{"compound": "cristobalite-like germanium(IV) selenide", "space_group": "I-42d, No. 122", "system": "point defect C_Se", "method": "DD-RSH-CAM", "transition level above valence band (0/-1) [eV]": 0.82, "transition level below conduction band (0/-1) [eV]": 2.07, "transition level above valence band (-1/-2) [eV]": 1.88, "transition level below conduction band (-1/-2) [eV]": 1.00}
{"compound": "zinc monoxide", "system": "point defect C_O, neutral, 2 unpaired electrons", "method": "DFT (PBEsol)", "remark": "from a small supercell, whose images affect the defect strongly", "distance from C to Zn (the 4 nearest Zn) [Å]": 1.98, "stretching force constant between C and Zn (the 4 nearest Zn) [eV/Å²]": 6.1}
{"compound": "Bi2Hf", "space_group": "Pnnm, No. 58", "system": "r2SCAN structure, axes c < a < b", "method": "r²SCAN + SOC + Boltzmann transport with a constant mean free path", "remark": "the same calculation in r2SCAN missed its lab check; without dispersion, so weakly bound layers or chains may lie too far apart; the mean Hall coefficient's sign depends on the scattering that is assumed; so anisotropic that a polycrystal's value can lie far from the mean", "apparent carrier density from the size of the mean Hall coefficient at 295 K [×10²² cm⁻³]": 1.73, "Hall mobility at 295 K per nm of mean free path [cm²/(V s)]": 0.417}
{"compound": "silicon substituted for carbon near the interface of SiO2 with the (11-20) face of 4H-SiC", "system": "2.0 Å into the 4H-SiC from interface 2, at a site bonded to 4 Si", "method": "r2SCAN meta-GGA", "remark": "one site in one model; includes a wider rearrangement of the stack; not converged with the cell's size; its depth differs with its charge; the same calculation in HSE06 missed its lab check", "effective correlation energy U (charge +1) [eV]": -0.78}
{"compound": "amorphous solid Os2Al3", "system": "melt-quenched", "method": "LDA on PBEsol geometries", "remark": "a learned potential made the glass", "density of states at the Fermi level [states/(eV atom)]": 0.45, "energy above the I4/mmm crystal [eV/atom]": 0.316}
{"compound": "amorphous Ta2O5 with 4.7 OH/nm²", "system": "reaction [C6H5N]H* + Ru(EtCp)2 → [C6H5N]Ru(EtCp)* + EtCpH (Ru(EtCp)2 = bis(ethylcyclopentadienyl)ruthenium) at a full inhibitor layer of aniline (bound by aniline + OH* → C6H6N* + H2O; 3.9 per nm²), less one molecule per cell,, 1.27 nm² cell", "method": "r²SCAN+rVV10", "remark": "not checked against measurements; one patch of a glass that a learned potential made; the slab has a lower form", "transition-state energy (relative to the separated reactants) [eV]": 1.96, "reaction energy (from the separated reactants to the adsorbed products) [eV]": 1.13, "reaction energy (from the separated reactants to the separated products) [eV]": 2.26}
{"compound": "H-terminated Si0.5Ge0.5(100)-(2×1) (one H per dimer atom)", "system": "C atom (in C5H3F6O2; bonded to H, O and 2 C) of reacted hexafluoroacetylacetone (enol) (turned into C5H3F6O2 (with H from the slab, on Si)), coverage 0.82 per nm²", "method": "HSE06 ΔSCF on r²SCAN+rVV10 geometries", "remark": "not checked against measurements; one random arrangement of the alloy; other products may be lower", "core-level C 1s binding-energy shift (relative to C bonded to O and 2 C in gaseous Hhfac, 1.23, 1.43 and 1.54 Å from its heavy neighbours) [eV]": -2.65}
{"compound": "OH-terminated a-WO3 (4.1 OH/nm²) as a model for tungsten native oxide", "system": "reaction O-H* + HfCl4 → O-HfCl3* + HCl at a full inhibitor layer of acetic acid (bound by AcOH + OH* → C2H3O2* + H2O; 3.4 per nm²), less one molecule per cell,, 1.46 nm² cell, gas at 10 Pa", "method": "transition-state theory on r²SCAN+rVV10", "remark": "not checked against measurements; one patch of a glass that a learned potential made; with estimated vibrations", "log10 of the reverse rate constant in s⁻¹ (250 °C)": 12.5, "log10 of the reaction probability per collision (250 °C)": 0.0}
{"compound": "monoclinic gallia", "system": "nearest-neighbor O_i–O_i pair, in its lowest form at each charge", "method": "DD-r²SCAN", "remark": "not checked against measurements", "lowest principal value of the elastic dipole (positive if it expands the crystal) (charge +2, Fermi level at the valence band top) [eV]": 13.1, "middle principal value of the elastic dipole (positive if it expands the crystal) (charge +2, Fermi level at the valence band top) [eV]": 18.1, "highest principal value of the elastic dipole (positive if it expands the crystal) (charge +2, Fermi level at the valence band top) [eV]": 27.1}
{"compound": "reaction H2O* + O* → 2 OH* on Si-terminated C54-TiSi2(111)", "method": "RPBE//rev-vdW-DF2", "remark": "not checked against measurements", "reaction energy (each species adsorbed separately) [eV]": -0.18}
{"compound": "bare Pt(111) surface", "system": "reaction Si(nPr)(OMe)3 → Si(nPr)(OMe)2* + OMe* (Si(nPr)(OMe)3 = trimethoxy(propyl)silane), 1.07 nm² cell, gas at 10 Pa", "method": "transition-state theory on rev-vdW-DF2//r²SCAN+rVV10", "remark": "this method missed its lab check on sticking probabilities; its electronic state is in doubt", "log10 of the rate constant of the reaction from the adsorbed state in s⁻¹ (250 °C)": 3.7}
{"compound": "reaction cyclo[C(CF3)CHC(CF3)OSiHO]* → SiHOC(CF3)(CHC(CF3)(O))* on Rh(111)", "method": "harmonic transition-state theory on optB88-vdW//rev-vdW-DF2", "remark": "the same calculation in rev-vdW-DF2 missed its lab check on barriers", "log10 of the forward rate constant in s⁻¹ (200 °C)": 7.0, "log10 of the forward rate constant in s⁻¹ (300 °C)": 8.1, "log10 of the forward rate constant in s⁻¹ (400 °C)": 8.8, "log10 of the backward rate constant in s⁻¹ (300 °C)": 11.7}
{"compound": "CoSi2", "space_group": "Fm-3m", "system": "off-center F on Co's site", "method": "LAK + defect scattering theory", "remark": "not checked against measurements", "residual resistivity in the dilute limit [μΩ cm per at.%]": 22.2}
{"compound": "reaction [BF(OH)2] + HF ⇌ [BF2(OH)(H2O)] in aqueous solution", "method": "ωB97M-V/SMD//B3LYP-D4 with no outer waters", "remark": "not checked against measurements, and ωB97M-V/SMD's mean absolute error on binding constants is 8.1 log units", "log10 of the equilibrium constant at 25 °C": 2.2, "standard Gibbs energy of reaction at 25 °C [kJ/mol]": -12.6}
{"compound": "nitrogen–hafnium neutral-atom pair in isolation", "system": "lowest electronic state found, relative to the separate atoms", "method": "scalar-relativistic MP2", "remark": "not checked against measurements; lacks spin-orbit coupling, which matters here", "interaction energy (1.5 Å apart) [eV]": -4.941}
{"compound": "freestanding ZrO2 membrane with (111) faces and 5 cation layers, derived from the monoclinic P21/c polymorph", "system": "with 1 HF taken up on each face per 49 Å² cell", "method": "LDA on r²SCAN+rVV10 geometries", "remark": "not checked against measurements; sensitive to the arrangement of H", "magnitude of the difference between its faces' vacuum levels [eV]": 0.00}
{"compound": "amorphous phase of In-Ga-Zn-O with 1:3:6 cation stoichiometry", "system": "O atom (neighbours Ga at 1.86 Å (which has 3 O), Ga at 1.90 Å (4 O), Zn at 2.15 Å (5 O), Zn at 2.22 Å (4 O); 2.67 Å from the defect) at an O vacancy (charge +1; the missing O was bonded to 1 In, 1 Ga and 2 Zn; nearest metals Ga at 1.9 Å, Zn at 2.0 Å, Zn at 2.3 Å, In at 2.8 Å and Ga at 3.5 Å)", "method": "r2SCAN meta-GGA", "remark": "a learned potential made the glass; this form is never the stable one in HSE06", "net s spin on the atom (in its PAW sphere) [electrons]": 0.008, "net p spin on the atom (in its PAW sphere) [electrons]": 0.071}
{"compound": "low-density non-crystalline SiO2", "system": "reaction Si-O + HF → Si-F + H-O of one molecule with one Si-O bond, at one 1.62 Å bond picked as typical, with the attacked Si bonded to 4 O, and the leaving O to 2 Si at an angle of 129° to the bond", "method": "r²SCAN on r²SCAN+rVV10 geometries", "remark": "the same calculation in r2SCAN+rVV10 missed its lab check on reaction energies; the glass is a bond-switching model", "reaction energy (from the free gas and the empty glass, negative if favourable) [eV]": 0.34}
{"compound": "amorphous HfO2 capacitor with TiN(001) electrodes and 5.2 excess O atoms per nm²", "system": "added Si atom (bonded to 2 O at 1.66 to 1.68 Å and 2 N at 1.74 to 1.77 Å; 0.9 Å outside the electrode's outer plane) at Si on Ti's site (0.9 Å outside the electrode's outer plane) in a stack", "method": "r²SCAN ΔSCF", "remark": "atoms' shifts narrowly missed their lab check; one small model of the interface; the stack has a lower, rebuilt form; includes a wider rearrangement of the stack; atoms move off their sites; the oxide's binding energies are probably too high", "core-level Si 2p binding energy (from the Fermi level, calibrated to one measured line) [eV]": 101.51}
{"compound": "calcium–silver neutral-atom pair in isolation", "system": "lowest electronic state found, head-on collision, by centre-of-mass energy", "method": "scalar-relativistic ωB97M-V", "remark": "not checked against measurements", "distance of closest approach (at 1000 eV) [Å]": 0.592, "distance of closest approach (at 3000 eV) [Å]": 0.4032}
{"compound": "2×1 reconstruction of the clean Ge(001) surface", "system": "reaction PH3(g) → PH2* + H* (dissociative adsorption) at neighbouring atoms of two dimers in one row (bare Ge and bare Ge), 2.56 nm² cell", "method": "RPBE//r²SCAN+rVV10", "remark": "r2SCAN+rVV10 missed its lab check on barriers", "activation barrier (from the adsorbed state) [eV]": 0.67, "transition-state energy (relative to the separated reactants) [eV]": 0.27, "reverse barrier [eV]": 0.89}
{"compound": "silicon nitride wet-etch step in which H2O cleaves the Si-N bond of the model cluster Si(OH)3-N(SiH3)2 in aqueous solution", "system": "3 further explicit waters, in pure water, associative path", "method": "PBE0-D3(BJ)/SMD//B3LYP-D4", "remark": "this method missed its lab check", "Gibbs energy of the reactant complex relative to the separated reactants (25 °C) [kJ/mol]": 3.8, "Gibbs energy of the first intermediate relative to the separated reactants (adduct, 25 °C) [kJ/mol]": 93.4, "Gibbs energy of the second transition state relative to the separated reactants (H transfer, 25 °C) [kJ/mol]": 94.8, "Gibbs energy of the second intermediate relative to the separated reactants (adduct, 25 °C) [kJ/mol]": 53.5, "Gibbs energy of the third transition state relative to the separated reactants (Si-N breaks, 25 °C) [kJ/mol]": 56.1, "Gibbs energy of the product complex relative to the separated reactants (25 °C) [kJ/mol]": -14.4}
{"compound": "β-Si3N4", "space_group": "P63/m", "system": "P on N's site, in its lowest form at each charge", "method": "r2SCAN meta-GGA", "remark": "not checked against measurements", "lowest principal value of the elastic dipole (positive if it expands the crystal) (charge 0) [eV]": 5.7, "middle principal value of the elastic dipole (positive if it expands the crystal) (charge 0) [eV]": 20.4, "highest principal value of the elastic dipole (positive if it expands the crystal) (charge 0) [eV]": 27.9}
{"compound": "reduced-density amorphous InGaZnO4 (ρ = 5.24 g cm⁻³)", "system": "In atom (bonded to 6 O at 2.10 to 2.51 Å), defect-free, quenched sample 2", "method": "r²SCAN with semicore states", "remark": "such values missed their lab check, which had only other elements; a learned potential made the glass", "quadrupole coupling C_Q of ¹¹⁵In [MHz]": 189}
{"compound": "CNC* dissociation into CN* and C* on Co(0001)", "method": "rev-vdW-DF2", "remark": "this method missed its lab check", "activation barrier from the adsorbed reactant [eV]": 0.50}
{"compound": "magnesium–rubidium neutral-atom pair in isolation", "system": "lowest electronic state found, head-on collision, by centre-of-mass energy", "method": "scalar-relativistic PBE0", "remark": "not checked against measurements", "distance of closest approach (at 1 eV) [Å]": 2.715, "distance of closest approach (at 3 eV) [Å]": 2.213, "distance of closest approach (at 10 eV) [Å]": 1.700, "distance of closest approach (at 30 eV) [Å]": 1.343, "distance of closest approach (at 100 eV) [Å]": 0.984, "distance of closest approach (at 300 eV) [Å]": 0.714}
{"compound": "the reaction AlH2(CH3)* → AlH(CH3)* + H* on Al/Co-terminated CoAl(110)", "method": "r²SCAN+rVV10//rev-vdW-DF2", "remark": "the same calculation in rev-vdW-DF2 missed its lab check; the slab's lower magnetic state isn't used", "activation barrier from the adsorbed reactant [eV]": 0.01, "energy of the transition state relative to the gas-phase reactant [eV]": -4.21}
{"compound": "tin(IV) oxide", "space_group": "P4_2/mnm, No. 136", "system": "[110](001) slip, between atomic planes 1.60 Å apart", "method": "LDA on r²SCAN geometries", "remark": "not checked against measurements; a relaxation didn't converge; the crystal came apart on this path, so it's no barrier to slip", "unstable stacking fault energy (relaxed only along the normal) [mJ/m²]": 4815}
{"compound": "an isolated pair of neutral W and Pb atoms", "system": "lowest electronic state found, relative to the separate atoms", "method": "scalar-relativistic Hartree-Fock", "remark": "not checked against measurements; lacks spin-orbit coupling, which matters here", "interaction energy (2 Å apart) [eV]": 6.574, "interaction energy (2.2 Å apart) [eV]": 2.742, "interaction energy (2.4 Å apart) [eV]": 1.012, "interaction energy (2.6 Å apart) [eV]": 0.164}
{"compound": "tetragonal (P42/nmc) ZrO2 with Ca on 3.12% of the cation sites and compensating vacancies on 1.56% of the O sites", "system": "clamped to the polar phase's (111) plane at +1% biaxial strain, in its own lowest orientation, one quasi-random Zr31CaO63 cell", "method": "r²SCAN+rVV10", "remark": "this method missed its lab check", "energy relative to the polar Pca21 film [meV per formula unit]": 15.4}
{"compound": "W(CO)4(PF3) → W(CO)4 + PF3 (gas phase)", "method": "r²SCAN-D4//ωB97X-D3(BJ)", "remark": "not checked against measurements", "bond dissociation energy at 0 K [eV]": 1.83}
{"compound": "4H-carborundum", "system": "point defect Mo_C, 4H polytype, hexagonal (h) C site, charge +2, Mo relaxed off the site, like an interstitial beside a vacancy, no free-carrier scattering, 1e20 defects/cm³", "method": "HSE06 (partly with r²SCAN force constants) + T-matrix and Boltzmann transport", "remark": "the same calculation in r2SCAN missed its lab check on dopants that give free carriers; the defect's scattering is probably a little low; from a small supercell, whose images affect the defect strongly", "mean phonon-defect scattering rate from the force-constant change alone (2 THz) [ns⁻¹]": 0.66, "mean phonon-defect scattering rate from the force-constant change alone (3 THz) [ns⁻¹]": 4.5, "mean phonon-defect scattering rate from the force-constant change alone (4 THz) [ns⁻¹]": 35, "mean phonon-defect scattering rate from the force-constant change alone (6 THz) [ns⁻¹]": 89, "mean phonon-defect scattering rate from the force-constant change alone (8 THz) [ns⁻¹]": 180, "mean phonon-defect scattering rate from the force-constant change alone (12 THz) [ns⁻¹]": 180}